Formula & Space group & Theory & Result \\
\hline
strontium rhodium antimonide (SrRh$_2$Sb$_2$) & #129 & r2SCAN+rVV10 & D$_{calc}$ 8.17 g cm⁻³; energy above the lowest-energy combination of other phases -16 meV per atom; cohesion energy 4.62 eV atom⁻¹; DOS at the Fermi level 0.49 per eV per atom \\
BaPd3Sb2 & C2/m & r2SCAN+rVV10 & D$_{calc}$ 8.37 g cm⁻³; energy above the lowest-energy combination of other phases 47 meV per atom; cohesion energy 4.25 eV atom⁻¹; DOS at the Fermi level 0.45 per eV per atom \\
thortveitite-type Sc2Ge2O7 & C2/m & r2SCAN & D$_{calc}$ 4.20 g cm⁻³; energy above the lowest-energy combination of other phases 11 meV per atom; cohesion energy 6.01 eV atom⁻¹ \\
cobalt aluminum silicide (Co$_2$AlSi$_2$) & #164 & r2SCAN & D$_{calc}$ 5.54 g cm⁻³; energy above the lowest-energy combination of other phases 31 meV per atom; DOS at the Fermi level 0.28 per eV per atom \\